Calculated properties

Li2MgSe2 (R3m, no. 160), bands: hse06, direction: fastest, kelvin: 300, field: 100, length: 50 / ensemble Monte Carlo (on r2SCAN's valleys corrected by HSE06) (remark: still rising where the simulation ends) / electron peak velocity v_peak: 1.12 10⁷ cm/s
Co4Fe8Te3Se9 (Pm, no. 6), gap: HSE06, wavelength: 193, period: 100, width: 30, height: 150 / Meep, on r2SCAN with the gap of HSE06 / wire-grid PER at 193 nm: 41.8 dB / wire-grid polarizer transmittance at 193 nm: 29 %
Sn2TeSe (P21/m) / r2SCAN+rVV10 / heat of formation: -0.36 eV/atom
TiTaCoNi (F-43m) / r2SCAN meta-GGA / total magnetic moment per atom: 0.04 μ_B/atom
InSn4 (P6/mmm) / r2SCAN meta-GGA / ρ: 7.17 g/cm³ / energy relative to competing phases: 104 meV/atom / cohesive energy per atom: 2.98 eV/atom / total DOS at the Fermi energy: 0.49 per eV per atom
Mo2Ga2C (P63/mmc, no. 194) / r2SCAN meta-GGA / total magnetic moment per atom: 0.00 μ_B/atom
Sc3Al8Ge (Pmmm, no. 47), no spin / r2SCAN meta-GGA / B0: 91 GPa
Cs6Lu8O12(O2)3 (P-1, no. 2) / r2SCAN0 / heat of formation: -2.78 eV/atom
NaPbMgInSe4 (Imma, no. 74) / r2SCAN meta-GGA / B0: 55 GPa
Pt9AuAs2Se6 (P1, no. 1) / GGA-PBEsol / ρ: 12.88 g/cm³ / energy relative to competing phases: 43 meV/atom / total DOS at the Fermi energy: 0.38 per eV per atom
Cs2Te2 (Pbam, no. 55) / r2SCAN+rVV10 / shear elastic modulus: 10 GPa / modulus of elasticity: 25 GPa
Zn(OH)2·H2O (P31c, no. 159) / r2SCAN meta-GGA / volume per atom: 11.0 Å3/atom
LiAlSi7As2 (P-3m1, no. 164) / r2SCAN meta-GGA / volume per atom: 20.8 Å3/atom
Ag2MnO3 (P41212, no. 92) / r2SCAN+U / shear elastic modulus: 20 GPa / modulus of elasticity: 57 GPa
NbMoO4 (P-421m, no. 113), double counting: following, bands: r2scan, kelvin: 600, wavelength: 633 / r2SCAN+DMFT at 600 K with no U on the anions / R(633 nm) from DMFT: 28 % / α(633 nm) from DMFT: 24.8 per μm / optical absorption edge of the insulator at α = 5 μm⁻¹ from dynamical mean-field theory: 1.0 eV / α_sol (200 nm insulator film, DMFT): 82 %
Ga4SbAs3 (P-43m) / r2SCAN meta-GGA / electronic dielectric permittivity εel (r2SCAN meta-GGA): 12.97
SrHgO2 (R-3m, no. 166) / HSE06 hybrid DFT / calculated band-gap energy: 3.97 eV
LiCo4AlO8 (F-43m, no. 216) / r2SCAN+U / ρ: 5.28 g/cm³ / energy relative to competing phases: -7 meV/atom
Na2MgMnF6 (Pna21, no. 33) / r2SCAN+U, with HSE06's ε∞ / static dielectric constant ε0: 9.6
WRuP (Pnma, no. 62) / r2SCAN meta-GGA / shear elastic modulus: 111 GPa / modulus of elasticity: 296 GPa
Cr5O12 (Pbcn, no. 60) / r2SCAN+U / site magnetic moment (max.): 2.33 Bohr magnetons / Js: 0.00 T / energy of the lowest non-ferromagnetic order relative to the ferromagnetic state: -12.4 meV per magnetic atom
Mg2Zr3N5 (I4/mmm, no. 139) / r2SCAN+rVV10 / ρ: 5.70 g/cm³ / energy relative to competing phases: 21 meV/atom / cohesive energy per atom: 6.29 eV/atom / total DOS at the Fermi energy: 0.12 per eV per atom
tetragonal platinum monosulfide, gap: G0W0, wavelength: 193, period: 100, width: 30, height: 150 / r2SCAN with the gap of G₀W₀@r2SCAN, with independent particles / refractive index n of the film at 193 nm: 2.29 / film extinction coefficient at 193 nm: 1.29
Na16In4GeTe12 (I23, no. 197), gap: HSE06, wavelength: 248, thickness: 500 / r2SCAN with spin-orbit coupling, by independent particles and with the shift to HSE06's gap, where absorption reaches 1 per μm / photon energy at which the absorption coefficient reaches 1 μm⁻¹ with spin-orbit coupling: 1.70 eV
Zn4InPS4 (Cmc21), temperature: 300 / Boltzmann equation in PET-MAD, on a structure that the potential relaxed and DFT didn't / average lattice thermal conductivity at 300 K from the Boltzmann transport equation with a machine-learned potential: 18.51 W/m-K / largest principal value of the lattice thermal conductivity tensor at 300 K (machine learning interatomic potential, phonon BTE): 19.93 W/m-K / Boltzmann-transport lattice thermal conductivity κl along the poorest-conducting direction at 300 K from a machine-learned force field: 16.60 W/m-K / max-to-min anisotropy ratio of the phonon thermal conductivity at 300 K from BTE calculations with a machine-learned force field: 1.20 / κL,avg (300 K, isotopically pure, BTE, MLIP): 19.17 W/m-K / average phonon linewidth-to-frequency ratio at 300 K from the Boltzmann transport equation with a machine-learned interatomic potential: 1.80 %
calcium gallate (CaGa2O4) (Pna21, no. 33), (1 1 0) surface plane / r2SCAN meta-GGA / VBM depth below vacuum: 6.08 eV
calcite-type scandium borate / r2SCAN meta-GGA / direction-averaged CLTE at 300 K (full QHA with r2SCAN): 5.1 ppm/K / fraction of the positive contribution to thermal expansion canceled by modes with negative Grüneisen parameters at 300 K (r2SCAN): 4 % / phonon thermal conductivity divided by linear expansion coefficient at 300 K from r2SCAN: 3.61 MW/m [observed: linear thermal expansion coefficient = 1.24 10⁻⁶/K (calcite type, in the basal plane, 298 K)]
Mg2Ni3Ge (P63/mmc, no. 194) / r2SCAN+rVV10 / volume per atom: 13.2 Å3/atom
La3Ag3Bi4 (I-43d, no. 220), temperature: 300 / Boltzmann equation in r2SCAN / mean κ_lat at T = 300 K obtained by solving the phonon Boltzmann equation with r2SCAN force constants: 1.45 W/m-K / lattice thermal conductivity along the least conductive direction at 300 K (BTE, r2SCAN): 1.45 W/m-K / anisotropy factor κ_lat(max)/κ_lat(min) at T = 300 K from the BTE with the r2SCAN meta-GGA: 1.00 / r2SCAN Boltzmann-equation mean phonon linewidth relative to frequency at 300 K: 1.46 % / relative coherence contribution to the lattice thermal conductivity at 300 K (BTE, r2SCAN): 11.95 %
Cs2TiTe3 (Cmcm, no. 63), temperature: 600, bands: hse06, doping: 21 / Boltzmann transport at a constant relaxation time (r2SCAN's bands fitted to HSE06's, with spin-orbit coupling) / thermoelectric power for 10²¹ holes/cm³ at 600 K assuming a constant relaxation time: 80 uV/K / hole transport effective mass at 600 K and a carrier density of 10²¹ cm⁻³: 0.72 m_0 / Nv*K* (p = 10²¹ cm⁻³, T = 600 K): 2.7 / maximum p-type power factor at 600 K (τ = 10 fs): 39.4 μW/(cm K²) / p-type PF_max (best axis, 600 K, τ = 10 fs): 118.7 μW/(cm K²) / ratio of the maximum p-type power factor along the best axis to the worst-axis power factor at the same carrier concentration and 600 K: 780.8
LaFe6Pd2TlSb24 (R-3, no. 148) / r2SCAN meta-GGA / shear elastic modulus: 63 GPa / modulus of elasticity: 153 GPa
κ-Ga2O3 (Pna21) / DD-r2SCANH with spin-orbit coupling / DD-r²SCANH direct–fundamental gap difference Eg,dir − Eg: 0.00 eV